Calculations on RhMn2N [P-6m2, hexagonal] with RPA@PBEsol (remark: doubtful: it includes the strain energy of another functional's geometry) yield an E_form of -0.20 eV/atom.

Calculations on Ni6FeMn2 [C2/m, monoclinic] with SevenNet-0 (machine-learned potential) yield an E_form of -0.03 eV/atom.

Calculations on Al2FeLa3O9 [Cmmm, orthorhombic] with AM05 (remark: doubtful: it includes the strain energy of another functional's geometry) yield an E_form of -3.04 eV/atom.

Calculations on Cr8WTaHf2 [P-4m2, tetragonal] with MS-B86bl yield an E_form of 0.05 eV/atom.

Calculations on Y4InGaN2 [P-6m2] with r²SCAN+SOC yield an E_form of -1.20 eV/atom.

Calculations on PoCl2 [P4/mmm, tetragonal] (started as P4/mmm) with MS1 yield an E_form of -0.15 eV/atom.

Calculations on In2Au2Pd3 [C2/m, monoclinic] with PET-OMat-S (machine-learned potential) yield an E_form of -0.38 eV/atom.

With SevenNet-0 (machine-learned potential), we obtain for Al2CoW2Nb [Pmma, orthorhombic] (remark: doubtful: it relaxed to a cell whose proportions differ from the given one's by over 8%) an E_form of -0.21 eV/atom.

With r2SCAN, we obtain for LaPdSb [P63/mmc] an E_form of -1.27 eV/atom.

With optPBE-vdW, we obtain for IrLaMgGe2 [F222, orthorhombic] (F222 order) (remark: doubtful: it includes the strain energy of another functional's geometry) an E_form of -0.64 eV/atom.

With PET-OMat-S (machine-learned potential), we obtain for Zr6TiSc [P-6m2, hexagonal] an E_form of 0.01 eV/atom.

With HSE06, we obtain for Be8ZrTa3 [Fmmm] an E_form of -0.24 eV/atom.

Calculations on GaAuClBr3 [P1, triclinic] with PET-OMAD-S (machine-learned potential) yield an E_form of -0.67 eV/atom.

With PBEsol, we obtain for Al2Ag2STe3 [P1, triclinic] (P1 order with 42% unlike pairs) an E_form of -0.38 eV/atom.

With HSE06, we obtain for RhNb3 [Pm-3n, cubic] (remark: doubtful: it includes the strain energy of another functional's geometry) an E_form of -0.41 eV/atom.

With MACE-MPA-0 (machine-learned potential), we obtain for Pr2O2Se [P-3m1, trigonal] an E_form of -3.10 eV/atom.

Calculations on TaTi3Se6Te2 [P-6m2] with r²SCAN+D3(BJ) (remark: doubtful: it includes the strain energy of another functional's geometry) yield an E_form of -0.96 eV/atom.

Calculations on Zn4Te2SSe [Cm] with WC (remark: doubtful: it includes the strain energy of another functional's geometry) yield an E_form of -0.53 eV/atom.

With MACE-MPA-0 (machine-learned potential), we obtain for WNiSb2 [P63/mmc, hexagonal] an E_form of 0.25 eV/atom.

Calculations on MoWAs2Br2 [P3m1, trigonal] with LDA yield an E_form of -0.28 eV/atom.

Calculations on H8Co3P2O12 [P21/c] with r2SCAN yield an E_form of -1.50 eV/atom.

Calculations on Nb6Al2MgC3 [Cm, monoclinic] (Cm order with 33% unlike pairs) with PET-MAD-S 1.6 (machine-learned potential) yield an E_form of -0.52 eV/atom.

With LDA+SOC, we obtain for Cu5La [F-43m, cubic] an E_form of -0.08 eV/atom. Measurements on Cu5La (P6/mmm) find a formation enthalpy of -75.7 kJ/mol, or -0.131 eV/atom (298 K).

Calculations on Sr3Bi2O4Te2 [R-3m] with PBEsol (remark: doubtful: it includes the strain energy of another functional's geometry) yield an E_form of -1.67 eV/atom.

With LDA, we obtain for C16H11IO [P1, triclinic] (remark: doubtful: it includes the strain energy of another functional's geometry) an E_form of 0.01 eV/atom.

Calculations on Sr2Ca2Bi2Se [I4/mmm] with OFR2 (remark: doubtful: it includes the strain energy of another functional's geometry) yield an E_form of -1.25 eV/atom.

With PBEsol, we obtain for CdHgSSe [P3m1, trigonal] an E_form of -0.37 eV/atom.

Calculations on In2Y6CN [P4/mmm, tetragonal] with HSE06 (remark: doubtful: it includes the strain energy of another functional's geometry) yield an E_form of -0.94 eV/atom.

With PBEsol, we obtain for OsTlI6 [R-3m] an E_form of -0.23 eV/atom.

Calculations on YCaNa3S4 [P-43m, cubic] with r2SCAN (remark: doubtful: it includes the strain energy of another functional's geometry) yield an E_form of -1.59 eV/atom.

With r2SCAN, we obtain for Al2GaSb3 [P3m1, trigonal] (P3m1 order with 33% unlike pairs) an E_form of -0.23 eV/atom.

Calculations on SnFeCa [P4/nmm, tetragonal] with MS-PBEl (remark: doubtful: it includes the strain energy of another functional's geometry) yield an E_form of -0.18 eV/atom.